Simulation summary

Rh adatom on free-standing 1L 1H-WS2 with a V_W + 3V_S defect complex of adjacent sites, cut from the upper face was studied in rev-vdW-DF2 on r2SCAN+rVV10 geometries (remark: the same calculation in r2SCAN+rVV10 missed its lab check), where its depth of the deepest binding site below the free-atom energy (positive if bound) equals 7.07 eV, its transition-state energy for penetration relative to the free atom equals -6.05 eV, its lowest-energy-site energy with respect to an adatom on the pristine monolayer equals -4.08 eV and its energy of the penetration transition state referenced to the adatom on the pristine sheet equals -3.06 eV.